Simulation summary

Formula; Space group; Theory; Remark; Result; measured
Sc3LuS4; Pm-3m, cubic; MACE-MPA-0 (machine-learned potential); -; "arithmetic mean of the Voigt and Reuss shear moduli 56.39 GPa; Hill-averaged Young's modulus 143.0 GPa; maximum zone-centre phonon frequency ω_max of the modelled cell 299.6 1/cm; excess enthalpy over a mechanical mixture of Fm-3m ScS and Fm-3m LuS 10.25 meV/atom; Voigt-Reuss-Hill Poisson ratio ν_VRH 0.268; longitudinal sound velocity v_l (polycrystalline) 5.968 km/s"; -
ordered Sn0.75Ge0.25Te; Pm-3m, cubic; PET-MAD-S 1.6 (machine-learned potential); -; "arithmetic mean of the Voigt and Reuss shear moduli 21.70 GPa; Hill-averaged Young's modulus 54.89 GPa"; -
germanium; -; PET-OMAD-S (machine-learned potential); -; "arithmetic mean of the Voigt and Reuss shear moduli 39.44 GPa; Hill-averaged Young's modulus 97.98 GPa; C11 101.7 GPa; C12 44.12 GPa; C44 48.73 GPa; Voigt-Reuss-Hill Poisson ratio ν_VRH 0.242"; shear modulus 52 GPa (300 K, sqrt(C44(C11-C12)/2) from single-crystal constants), Young's modulus 131.6 GPa (isotropic aggregate from single-crystal elastic constants), C11 128.5 GPa (cubic, 298 K), C12 48.26 GPa (diamond, single crystal, 298 K), C44 68 GPa (diamond, 300 K), Poisson's ratio 0.27 (diamond, 300 K)
InSbSe3; R3m, rhombohedral; PBE+D3(BJ); -; "arithmetic mean of the Voigt and Reuss shear moduli 17.50 GPa; Hill-averaged Young's modulus 45.63 GPa; C11 84.35 GPa; C12 36.03 GPa; C13 23.49 GPa"; -
ordered Al0.75Ga0.25P; Pm, monoclinic; r2SCAN meta-GGA; -; "arithmetic mean of the Voigt and Reuss shear moduli 51.58 GPa; Hill-averaged Young's modulus 129.9 GPa; Voigt-Reuss-Hill Poisson ratio ν_VRH 0.259; Vickers hardness (empirical model) 7.789 GPa; longitudinal sound velocity v_l (polycrystalline) 7.550 km/s; speed of sound (shear waves, polycrystal) 4.307 km/s"; -
Mg3ZnO4; P-43m; PBEsol+D3(BJ); -; "arithmetic mean of the Voigt and Reuss shear moduli 39.96 GPa; Hill-averaged Young's modulus 108.9 GPa; excess enthalpy over a mechanical mixture of F-43m ZnO and F-43m MgO -14.89 meV/atom"; -
ordered ZnSe0.4Te0.6; R3m, rhombohedral; Stillinger-Weber (force field); -; "arithmetic mean of the Voigt and Reuss shear moduli 28.08 GPa; Hill-averaged Young's modulus 74.27 GPa; C11 122.1 GPa; C12 57.43 GPa; C13 44.03 GPa; C33 99.37 GPa"; -
SnMg2S3; Immm, orthorhombic; SevenNet-l3i5 (machine-learned potential); -; "arithmetic mean of the Voigt and Reuss shear moduli 27.51 GPa; Hill-averaged Young's modulus 71.47 GPa; Voigt-Reuss-Hill Poisson ratio ν_VRH 0.299; longitudinal sound velocity v_l (polycrystalline) 5.159 km/s; speed of sound (shear waves, polycrystal) 2.763 km/s; θ_D from the mean sound velocity 337.1 K"; -
ordered Ge2.5Si0.5N4; I-4, tetragonal; revPBE+D3(BJ); -; "arithmetic mean of the Voigt and Reuss shear moduli 107.3 GPa; Hill-averaged Young's modulus 270.0 GPa; C11 259.9 GPa; C12 148.0 GPa"; -
Cd5SSe2Te2; R3m; DFT (PBE); doubtful; "arithmetic mean of the Voigt and Reuss shear moduli 13.47 GPa; Hill-averaged Young's modulus 36.40 GPa; C11 61.57 GPa; C12 32.57 GPa; C13 27.42 GPa; C33 69.11 GPa"; -
CsNaF3; Pm-3m; PET-MAD-S 1.6 (machine-learned potential); -; "arithmetic mean of the Voigt and Reuss shear moduli 8.37 GPa; Hill-averaged Young's modulus 22.85 GPa; maximum zone-centre phonon frequency ω_max of the modelled cell 332.4 1/cm; Voigt-Reuss-Hill Poisson ratio ν_VRH 0.365; longitudinal sound velocity v_l (polycrystalline) 3.148 km/s; speed of sound (shear waves, polycrystal) 1.451 km/s"; -
Zn5Ta4; I4/mmm, tetragonal; PET-MAD-S 1.6 (machine-learned potential); -; "arithmetic mean of the Voigt and Reuss shear moduli 63.37 GPa; Hill-averaged Young's modulus 165.1 GPa; C11 200.0 GPa; C12 89.06 GPa; C13 116.7 GPa; C33 214.4 GPa"; -
Ge2SnN4; R3m; PET-MAD-S 1.6 (machine-learned potential); -; "arithmetic mean of the Voigt and Reuss shear moduli 129.0 GPa; Hill-averaged Young's modulus 321.6 GPa; C11 407.9 GPa; C12 127.6 GPa; C13 93.91 GPa; C33 457.9 GPa"; -
Ta3Hf2C5; Immm, orthorhombic; PET-OMat-S (machine-learned potential); -; "arithmetic mean of the Voigt and Reuss shear moduli 187.5 GPa; Hill-averaged Young's modulus 459.0 GPa"; -
Ni8PtFe3; Pmmm, orthorhombic; MACE-MPA-0 (machine-learned potential); -; "arithmetic mean of the Voigt and Reuss shear moduli 102.5 GPa; Hill-averaged Young's modulus 265.5 GPa; Voigt-Reuss-Hill Poisson ratio ν_VRH 0.294"; -
Ti2PBr; P-6m2; SevenNet-l3i5 (machine-learned potential); -; "arithmetic mean of the Voigt and Reuss shear moduli 77.66 GPa; Hill-averaged Young's modulus 172.5 GPa; C11 140.4 GPa; C12 22.24 GPa; C13 36.41 GPa; C33 208.7 GPa"; -